DFT (r2SCAN) run on moganite (SiO2), -3% uniaxial strain along [100] finished: energy relative to the unstrained cell = 3.572 meV/atom, uniaxial stress, positive in tension = -2.679 GPa